Computed values

DFT-LDA predicts that the (111) face of diruthenium phosphide in Fm-3m (9.5 Å film) (remark: doubtful: it includes the strain energy of another functional's geometry) has a surface energy σ of 2.27 J/m^2.
PBE+D3(BJ) gives the (11-20) surface of Ge3C in P-6m2 (5.5 Å film) (remark: doubtful: it includes the strain energy of another functional's geometry) a surface energy σ of 0.43 J/m^2.
optB88-vdW gives a neutral missing P atom (site 2 of 3) in B3Al3P5As in Pmm2 (24-atom cell) (remark: doubtful: the moment doesn't fit the electron count, so bands are partly filled on this k-mesh) a calculated E_LUMO − E_HOMO of 0.000 eV.
DFT (PBE) predicts that a neutral missing Mo atom in WMoN2 in P6_3/mmc (32-atom cell) has an electronic density of states near the Fermi level (within about 0.4 eV) of 0.369 states/eV per atom.
DFT-LDA gives the (010) face of MnCoSi in Pnma (7.1 Å film) a mean nearest-neighbor separation of 2.276 angstrom, a film thickness measured between the outermost atomic centers of 5.651 angstrom and a shortest interatomic distance d_min of 2.181 angstrom.
r2SCAN meta-GGA predicts that In6Al2As5PSb2 in Imm2 has a volume per atom of 28.3 Å³/atom.
r2SCAN+D4 gives Bi4InSbTe9 in Cm (remark: doubtful: the gap is so narrow that the bands may be crossed or inverted) a calculated direct band gap of 0.698 eV.
Measurements on MgO (Fm-3m) find a mean surface energy of 1 J/m² (298 K, in vacuum). r2SCAN+rVV10 predicts that the (110) face of magnesium monoxide (4.5 Å film) (remark: doubtful: it includes the strain energy of another functional's geometry) has a surface energy σ of 2.80 J/m^2.
DFT (PBEsol) gives the (110) face of AuPdZn2 in Fm-3m (8.8 Å film) a calculated bandgap of 0.00 eV.
DFT (PBE) gives PbSiGe18 in Pm (remark: doubtful: it includes the strain energy of another functional's geometry) an energy relative to the composition-weighted average of SiGe9 and PbGe9 in their R3m forms of 0.783 meV per atom.
DFT (PBEsol) predicts that a neutral O vacancy (next to 2 Ge and 1 Ti) in HfTiGe2O8 in Immm (36-atom cell) has an average outward breathing displacement of the defect's nearest neighbours of 0.076 angstrom and a largest host-atom relaxation distance of 0.207 angstrom.
DFT (PBE) gives the (11-20) face of CoAgAl in P3m1 (4.2 Å film) a magnetization M of 0.50 μ_B/atom.